Computed values

Formula; Case; Theory; Remark; d_min(Ge–Ge) [Å]; Longest Ge–Ge bond length [Å]; Substrate–adsorbate bond distance d(Ge–Al) [Å]
unpassivated germanium (100) in the p(2×2) tilted-dimer structure; "surface Ge atom (bonded to 3 Ge, and to Al of the adsorbate; 0.3 Å below the adsorbate-free surface's top heavy atom) beside reacted AlMe3 (split into C2H6Al (on Ge) and CH3 (on Ge)), coverage 0.78 per nm²"; r2SCAN+rVV10; other products may be lower; 2.46; 2.53; 2.44